- rock-salt potassium iodide: HSE06+D3 highest Γ phonon frequency (with NAC) 149 cm-1, LO phonon frequency at Γ 149 cm-1; vs lab value: zone-centre LO phonon 139 cm⁻¹ (rock-salt, single crystal, from assignment of second-order Raman spectra)
- chalcopyrite CdSnAs2 (I-42d): rVV10 compressional wave velocity v$_{p}$ 3.76 km/s, transverse acoustic velocity 1.99 km/s, Debye temperature T$_{D}$ 211 K; vs lab value: transverse speed of sound 2.06 km/s, Debye temperature 234 K (chalcopyrite, calorimetric, 0 K value, low-temperature specific heat)